[HSE06] Ge, H interstitial neighboring the vacancy (Hᵢ–v_Ge), in its lowest form at each charge (remark: the spin is unsure): transition level above the valence band top at a hydrostatic volume change of -1.5% (0/-1) = 0.177 eV, transition level above the valence band top at a hydrostatic volume change of +1.5% (0/-1) = 0.173 eV, transition level above the valence band top at -2% biaxial strain in the (001) plane in the most favourable orientation (0/-1) = 0.233 eV, transition level above the valence band top at +2% biaxial strain in the (001) plane in the most favourable orientation (0/-1) = 0.057 eV, transition level above the valence band top at -1% strain under uniaxial stress along [110] in the most favourable orientation (0/-1) = 0.194 eV, transition level above the valence band top at +1% strain under uniaxial stress along [110] in the most favourable orientation (0/-1) = 0.142 eV
[transition-state theory with Eckart tunneling on ωB97M-V//ωB97X-D3(BJ)] gas-phase reaction MoI₄ + CH₃OH → Mo(CH₃O)I₃ + HI (remark: this method missed its lab check on rates): log10 of the rate constant in cm³ molecule⁻¹ s⁻¹ (100 °C, high-pressure limit) = -17.3, log10 of the rate constant in cm³ molecule⁻¹ s⁻¹ (200 °C, high-pressure limit) = -16.5, log10 of the rate constant in cm³ molecule⁻¹ s⁻¹ (300 °C, high-pressure limit) = -16.0, log10 of the rate constant in cm³ molecule⁻¹ s⁻¹ (400 °C, high-pressure limit) = -15.6